Calculated properties

* Al4AsP3 (#221): GGA-PBE DOS within ~0.4 eV of E_F 0.337 states/eV per atom, mixing energy relative to AlAs and AlP in the Fm-3m structure 15.95 meV atom⁻¹